Simulation summary

O vacancy near the interface of SiO2 on Si(001) under 1.5% biaxial tension, 2.7 Å from interface 1 in a-SiO2, coordinated by 2 Si; HISS (remark: one site in one model; shallow levels aren't counted); stable charge state throughout the Si band gap: 0.00 e